Computed values

| crystal | case | theory | remark | log10 of the site-normalized net reaction rate in s⁻¹ at 150 °C, with competing channels neglected | log10 of the site-normalized net reaction rate in s⁻¹ at 250 °C, with competing channels neglected | log10 of the site-normalized net reaction rate in s⁻¹ at 350 °C, with competing channels neglected |
|---|---|---|---|---|---|---|
| a-HfO2 with a surface OH coverage of 6.7 per nm² | reaction O-[C3H9Si]* + ZrCl4 → O-ZrCl3* + [C3H9Si]Cl at a full inhibitor layer of (dimethylamino)trimethylsilane (bound by SiMe3(NMe2) + H* → SiC3H9* + C2H7N; 2.5 per nm²), less one molecule per cell,, 1.19 nm² surface unit cell, gas-phase pressure of 10 Pa | transition-state theory on rev-vdW-DF2//r2SCAN+rVV10 | not checked against measurements; one patch of a glass that a learned potential made; with estimated vibrations | -11.7 | -7.0 | -4.3 |